Computed values

According to DFT-r2SCAN, W on In's site next to a vacancy of Ga in InGaZnO4 (P2/m) (with its cations ordered, on the In site with 6 O neighbours at a mean 2.19 Å, net spin 2 μB at charge +2 and 1 μB at charge +1) (remark: one charge would lose its carrier to a band; such energies were too low in their lab check) has a vertical emission energy if radiative (electron capture at charge +2) of 1.42 eV and a vertical photoionization energy (hole release from charge +2) of 0.37 eV.
According to HISS, an Al interstitial in 2H-aluminium nitride (overall spin moment 1 μB when the defect charge is +2, 0 μB when it is +1) (remark: one charge is never the lowest (negative U); such values missed their lab check) has a vertical emission energy if radiative (electron capture at charge +2) of 1.20 eV, a vertical photoionization energy (electron release from charge +1) of 3.97 eV, a vertical emission energy if radiative (hole capture at charge +1) of 2.64 eV and a vertical photoionization energy (hole release from charge +2) of 5.42 eV.
At the HISS level, a Mg-on-Ti substitution in rutile titanium(IV) oxide (overall spin moment 1 μB when the defect charge is -1, 0 μB when it is -2) (remark: one charge is never the lowest (negative U); depends on the cell's size; such values missed their lab check) shows a vertical emission energy if radiative (electron capture at charge -1) of 1.58 eV.
According to HISS, a Zr-on-Ga substitution complexed with the Ga vacancy in β-gallium sesquioxide (Ga site of CN 4 (mean Ga–O 1.84 Å) plus Ga site of CN 6 (mean Ga–O 2.00 Å), net spin 1 μB at charge -1, 0 μB at charge -2, metastable at charges -1 and -2) (remark: one charge is never the lowest (negative U); such values missed their lab check) has a vertical emission energy if radiative (electron capture at charge -1) of 1.19 eV and a vertical photoionization energy (electron release from charge -2) of 4.00 eV.
According to HISS, an Au substitutional complexed with a Bi substitutional in c-elemental silicon (total spin moment of 3 μB in the +1 charge state and 2 μB in the 0 charge state, with a metastable structure in the 0 charge state) (remark: the spin is unsure; such values missed their lab check) has a vertical emission energy if radiative (electron capture at charge +1) of 0.94 eV, a vertical photoionization energy (electron release from charge 0) of 1.14 eV, a vertical emission energy if radiative (hole capture at charge 0) of 0.28 eV and a vertical photoionization energy (hole release from charge +1) of 0.48 eV.
At the DD-r2SCAN level, a Te-on-As substitution complexed with the As vacancy in zinc-blende gallium monoarsenide (overall spin moment 1 μB when the defect charge is +1, 0 μB when it is 0) (remark: one charge is never the lowest (negative U); such values missed their lab check) shows a vertical emission energy if radiative (electron capture at charge +1) of 0.44 eV and a vertical photoionization energy (hole release from charge +1) of 0.91 eV.
At the DFT-HSE06 level, a vanadium-on-Si substitution in sinoite (disilicon dinitride oxide) (overall spin moment 0 μB when the defect charge is +1, 1 μB when it is 0) (remark: such energies were too low in their lab check) shows a vertical emission energy if radiative (electron capture at charge +1) of 4.07 eV, a vertical photoionization energy (electron release from charge 0) of 5.87 eV, a vertical emission energy if radiative (hole capture at charge 0) of 0.72 eV and a vertical photoionization energy (hole release from charge +1) of 2.53 eV.
At the HISS level, a Ca-on-Ga substitution complexed with the Ga vacancy in α-gallium mononitride (overall spin moment 0 μB when the defect charge is 0, 1 μB when it is -1) (remark: a lower electronic state was found; such values missed their lab check) shows a vertical emission energy if radiative (electron capture at charge 0) of 0.90 eV, a vertical photoionization energy (electron release from charge -1) of 3.12 eV, a vertical emission energy if radiative (hole capture at charge -1) of 0.93 eV and a vertical photoionization energy (hole release from charge 0) of 3.16 eV.
At the HISS level, a Si-on-Hf substitution complexed with the O vacancy in baddeleyite-type hafnium(IV) oxide (3-coordinate O site, mean O–Hf bond length 2.08 Å, spin-only moments 1 μB (charge +1) and 0 μB (charge 0), charge +1 in a higher-lying local minimum) (remark: one charge is never the lowest (negative U); such values missed their lab check) shows a vertical emission energy if radiative (electron capture at charge +1) of 0.88 eV and a vertical photoionization energy (electron release from charge 0) of 4.13 eV.
At the HISS level, a vacancy of Sc in cubic Sc2O3 (Ia-3) (on the Sc site with 6 O neighbours at a mean 2.12 Å, net spin 1 μB at charge 0 and 0 μB at charge -1) (remark: one charge is never the lowest (negative U); such values missed their lab check) shows a vertical emission energy if radiative (electron capture at charge 0) of 2.43 eV, a vertical photoionization energy (electron release from charge -1) of 5.81 eV, a vertical emission energy if radiative (hole capture at charge -1) of 0.84 eV and a vertical photoionization energy (hole release from charge 0) of 4.22 eV.
According to DFT-r2SCAN, a Zn-on-Al substitution complexed with an interstitial H atom in corundum (aluminum(III) oxide) (overall spin moment 1 μB when the defect charge is +1, 0 μB when it is 0) (remark: such energies were too low in their lab check) has a vertical emission energy if radiative (electron capture at charge +1) of 6.20 eV and a vertical photoionization energy (hole release from charge +1) of 0.95 eV.
At the DFT-HSE06 level, a F interstitial in calcium difluoride (CaF2) (Fm-3m, No. 225) (overall spin moment 1 μB when the defect charge is 0, 0 μB when it is -1) (remark: such energies were too low in their lab check) shows a vertical emission energy if radiative (electron capture at charge 0) of 4.70 eV and a vertical photoionization energy (hole release from charge 0) of 4.74 eV.
At the DFT-HSE06 level, a Pd-on-Zr substitution in monoclinic zirconium(IV) oxide (overall spin moment 0 μB when the defect charge is 0, 1 μB when it is -1) (remark: such energies were too low in their lab check) shows a vertical emission energy if radiative (electron capture at charge 0) of 1.78 eV and a vertical photoionization energy (electron release from charge -1) of 4.21 eV.
According to DD-r2SCAN, a Co-on-La substitution in hexagonal lanthanum sesquioxide (P-3m1, No. 164) (overall spin moment 4 μB when the defect charge is 0, 3 μB when it is -1) (remark: such values missed their lab check) has a vertical emission energy if radiative (electron capture at charge 0) of 2.17 eV and a vertical photoionization energy (electron release from charge -1) of 4.83 eV.
At the DD-r2SCAN level, a B-on-C substitution complexed with the Si vacancy in 4H-carborundum (P63mc, No. 186) (Si_h–C_k site pair, total magnetization 0 μ_B (q = +3) and 1 μ_B (q = +2)) (remark: it has rearranged away from the named sites; the spin is unsure; may be a broken-symmetry spin state; one charge is never the lowest (negative U); such values missed their lab check) shows a vertical emission energy if radiative (electron capture at charge +3) of 2.31 eV, a vertical photoionization energy (electron release from charge +2) of 3.05 eV, a vertical emission energy if radiative (hole capture at charge +2) of 0.45 eV and a vertical photoionization energy (hole release from charge +3) of 1.20 eV.
At the DFT-HSE06 level, a Zn-on-In substitution complexed with an interstitial H atom in bixbyite diindium trioxide (Ia-3, No. 206) (6-coordinate In site, mean In–O bond length 2.19 Å, spin-only moments 1 μB (charge +1) and 0 μB (charge 0), charge +1 in a higher-lying local minimum) (remark: such energies were too low in their lab check) shows a vertical emission energy if radiative (electron capture at charge +1) of 1.71 eV.